| formula | symmetry | case | method | remark | ballistic conductance per width [G₀/nm] | ballistic conductance per cross-sectional area [×10¹⁵ S/m²] | ratio to the bulk's ballistic conductance per area | ratio to the bulk's conductivity (at the same constant relaxation time) | ratio to the clean film's ballistic conductance (along the same crystal direction) |
|---|---|---|---|---|---|---|---|---|---|
| iridium (Ir) | No. 225 | self-supporting film (orientation (111), thickness 0.67 nm), 3 atomic planes, ordered array of 7.8 H adatoms per nm² on the upper surface, at 300 K, current flow in the [1$\bar{2}$1] direction | DFT (r2SCAN) | not checked against measurements | 13.6 | 1.58 | 0.794 | 0.645 | 0.772 |